Calculated properties

Crystal, Space group, Case, Method, Calculated smallest direct gap [eV]
ordered Mg₀.₂₅Zn₀.₇₅Se₀.₇₅Te₀.₂₅, "Amm2, #38", "+3% (001) biaxial strain, out-of-plane dimension fixed", GAM, 0.911